Computed values

Formula & Symmetry & Method & ΔE(VB1–VB2) [eV] \\
\hline
C24H22N4O6 & P-1 & r²SCAN+rVV10 & 0.22 \\
Ag2VO3F & P21/c & DFT (r2SCAN) & 0.00 \\
Rb3Tl2Br9 & P-3m1 & r²SCAN+rVV10 & 0.00 \\
RbBeSnCl5 & C2/c & r²SCAN+rVV10 & 0.59 \\
grandidierite (MgAl3SiO6(BO3)) & - & DFT (r2SCAN) & 0.00 \\
CuPtSbSe3 & P212121 & DFT (r2SCAN) & 0.00 \\
C14H15N3O4 & P-1 & r²SCAN+rVV10 & 0.01 \\
Al2(SeO3)3 & P63/m & DFT (r2SCAN) & 0.00 \\
C8H12N2O6 & P21 & r²SCAN+rVV10 & 0.00 \\
Ba2LaInS5 & Cmc21 & r²SCAN+rVV10 & 0.00 \\
Ba3Co(CN)3 & P63/m & DFT (r2SCAN) & 0.00 \\
Na3LiTh2S6 & C2/m & DFT (r2SCAN) & 0.00 \\
Ba5P4 & Pnma & r²SCAN+rVV10 & 0.00 \\
Ba4O3 & P-43m & r²SCAN+rVV10 & 2.95 \\
RbLuZnO3 & Cmcm & DFT (r2SCAN) & 0.00 \\
Y2CS & P63/mmc & DFT (r2SCAN) & 0.00 \\
Cs2MgPo2 & Ibam & r²SCAN+rVV10 & 0.14 \\
KZnInBr4 & P21/m & r²SCAN+rVV10 & 0.00 \\
Na3AlS3 & P21/c & DFT (r2SCAN) & 0.00 \\
Ag2MgF4 & Cmmm & DFT (r2SCAN) & 0.13 \\
K4H3F & Pm-3m & DFT (r2SCAN) & 0.00 \\
Rb2ZrF6 & Cmcm & DFT (r2SCAN) & 0.00 \\
Zn2MoO4(TeO3) & P21 & DFT (r2SCAN) & 0.00 \\
TlYP2S6 & P21 & DFT (r2SCAN) & 0.09 \\
AgGa2O2(PO4) & C2/c & DFT (r2SCAN) & 0.01 \\
ZnSiF6·6H2O & R-3 & r²SCAN+rVV10 & 0.00 \\
BiAlTe3 & P21/m & r²SCAN+rVV10 & 0.38 \\
K5InO4 & Pmmn & DFT (r2SCAN) & 0.00 \\
Li3SmTb2Te6 & C2/m & r²SCAN+rVV10 & 0.00 \\
Ca3BiI3 & Pm-3m & r²SCAN+rVV10 & 0.00 \\
Tl2PmTbSe4 & P2/m & r²SCAN+rVV10 & 0.89 \\
ordered Hf0.875Zr0.125O2 & P-1 & DFT (r2SCAN) & 0.07 \\